We ran r²SCAN on the nickel niobium selenide NiNb<sub>4</sub>Se<sub>8</sub> (P6<sub>3</sub>/mmc, hexagonal) and found that its n(Ni 3d) per atom summed over filled states is 8.6, its occupied Ni 3d band center relative to the Fermi level is -2.73 eV, its n(Nb 4d) per atom summed over filled states is 4.2, its occupied Nb 4d band center relative to the Fermi level is -2.71 eV, its n(Se 4p) per atom summed over filled states is 4.4 and its occupied Se 4p band center relative to the Fermi level is -3.43 eV.
We ran r²SCAN on the scandium nickel germanide Sc<sub>2</sub>NiGe (P2<sub>1</sub>/m, monoclinic) and found that its n(Sc 3d) per atom summed over filled states is 1.8, its occupied Sc 3d band center relative to the Fermi level is -1.91 eV, its n(Ni 3d) per atom summed over filled states is 8.9, its occupied Ni 3d band center relative to the Fermi level is -2.05 eV, its n(Ge 4s) per atom summed over filled states is 1.5 and its occupied Ge 4s band center relative to the Fermi level is -8.92 eV.
We ran r2SCAN+rVV10 on the barium bismuth arsenide Ba<sub>2</sub>BiAs<sub>2</sub> (Immm, orthorhombic) and found that its n(Ba 5p) per atom summed over filled states is 6.0, its occupied Ba 5p band center relative to the Fermi level is -13.75 eV, its n(Bi 6s) per atom summed over filled states is 1.9, its occupied Bi 6s band center relative to the Fermi level is -10.69 eV, its n(Bi 6p) per atom summed over filled states is 3.7 and its occupied Bi 6p band center relative to the Fermi level is -2.34 eV.
We ran r²SCAN on the titanium tantalum gallium nitride Ti<sub>3</sub>TaGa<sub>2</sub>N<sub>2</sub> (P3m1, trigonal) and found that its n(Ga 4p) per atom summed over filled states is 2.3, its occupied Ga 4p band center relative to the Fermi level is -3.29 eV, its n(N 2p) per atom summed over filled states is 4.1 and its occupied N 2p band center relative to the Fermi level is -6.06 eV.